Calculated properties

r2SCAN+rVV10 gives As1 Cl2 Rb5 S4 (No. 38) an electron effective mass m$_n$* (density of states) of 2.1 mₑ, an effective density of states in the conduction band at 300 K of 7.8e+19 per cm³, a ΔE to next CB of 1.59 eV, a hole mass of 3.6 mₑ, a valence band DOS mass of 4.6 mₑ and a valence band effective density of states N$_v$ at 300 K of 2.5e+20 per cm³.
r2SCAN+rVV10 gives K2 Mn1 Se2 (No. 72) an electron effective mass m$_n$* (density of states) of 0.40 mₑ, an effective density of states in the conduction band at 300 K of 6.4e+18 per cm³, a CB1–CB2 separation within the CBM spin channel of 0.38 eV, a hole mass of 5.3 mₑ, a valence band DOS mass of 7.5 mₑ and a valence band effective density of states N$_v$ at 300 K of 5.1e+20 per cm³.
r2SCAN+rVV10 gives K2 Np1 S4 Sc1 (No. 10) an electron effective mass m$_n$* (density of states) of 0.48 mₑ, an effective density of states in the conduction band at 300 K of 8.4e+18 per cm³, a CB1–CB2 separation within the CBM spin channel of 0.06 eV, an absolute energy difference between the majority- and minority-spin conduction band edges of 0.23 eV, a hole mass of 0.45 mₑ and a valence band DOS mass of 0.58 mₑ.
DFT (r2SCAN) gives Na6 O6 Te1 (No. 148) an electron effective mass m$_n$* (density of states) of 0.42 mₑ, an effective density of states in the conduction band at 300 K of 6.7e+18 per cm³, a ΔE to next CB of 2.98 eV, a hole mass of 16 mₑ, a valence band DOS mass of 28 mₑ and a valence band effective density of states N$_v$ at 300 K of 3.8e+21 per cm³.
r2SCAN+U gives Cr1 Fr1 O7 V2 (No. 13) an electron effective mass m$_n$* (density of states) of 8.4 mₑ, an effective density of states in the conduction band at 300 K of 6.1e+20 per cm³, a CB1–CB2 separation within the CBM spin channel of 0.00 eV, an absolute energy difference between the majority- and minority-spin conduction band edges of 0.00 eV, a hole mass of 13 mₑ and a valence band DOS mass of 14 mₑ.
r2SCAN+rVV10 gives Rb2NdBiS4 (P2/m) an electron effective mass m$_n$* (density of states) of 0.66 mₑ, an effective density of states in the conduction band at 300 K of 1.3e+19 per cm³, a ΔE to next CB of 0.37 eV, a hole mass of 0.81 mₑ, a valence band DOS mass of 1.3 mₑ and a valence band effective density of states N$_v$ at 300 K of 3.6e+19 per cm³.
r2SCAN+rVV10 predicts that K2LiMgCl5 (Cmc21) has an electron effective mass m$_n$* (density of states) of 0.44 mₑ, an effective density of states in the conduction band at 300 K of 7.2e+18 per cm³, a ΔE to next CB of 0.73 eV, a hole mass of 3.3 mₑ, a valence band DOS mass of 6.9 mₑ and a valence band effective density of states N$_v$ at 300 K of 4.6e+20 per cm³.
DFT (r2SCAN) gives CuCd2(PO4)2 (P-1) an electron effective mass m$_n$* (density of states) of 25 mₑ, an effective density of states in the conduction band at 300 K of 3.1e+21 per cm³, a CB1–CB2 separation within the CBM spin channel of 1.15 eV, a hole mass of 4.4 mₑ, a valence band DOS mass of 6.1 mₑ and a valence band effective density of states N$_v$ at 300 K of 3.8e+20 per cm³.